DFT results

* a-InGaZnO4 cooled at a rate of 270 × 10¹² K/s, O atom (bonded to 2 In and 1 Zn; 3.65 Å from the defect) at an O vacancy holding one H (charge -1; as H on metal; the missing O was bonded to 2 In and 1 Zn; nearest metals In at 1.9 Å, In at 2.0 Å, In at 2.6 Å, Ga at 3.2 Å and Ga at 3.3 Å): r²SCAN (remark: such values missed their lab check; a learned potential made the glass; metals trap two of the electrons, and in HSE06 such forms are almost never as stable as charge +1; includes a lasting rearrangement of the glass) nuclear quadrupole coupling constant C_Q of ¹⁷O 4.17 MHz, EFG tensor asymmetry 0.37